Computed values

Calculations on a sheet of HfSiTe (under +0.5% of biaxial strain in its plane) with PBEsol (remark: doubtful) yield a work function Φ of 4.6 eV.
Calculations on a neutral carbon interstitial in tetragonal CoNi2S4 (No. 141) (28-atom supercell) with PBEsol yield a density of states within about 0.4 eV of the Fermi energy of 0.562 states/eV per atom.
With PBE, we obtain for orthorhombic Mo3V (No. 65) a density of states within about 0.2 eV of the Fermi energy of 0.542 states/eV per atom and an average band velocity magnitude at EF of 6.200 10⁵ m/s.
Calculations on the neutral potassium vacancy in perovskite F3KMg (No. 221) (40-atom supercell) with PBE+D3(BJ) yield a theoretical maximum gap around the Fermi energy of 7.470 eV and a theoretical highest occupied to lowest unoccupied eigenvalue gap of 0.000 eV.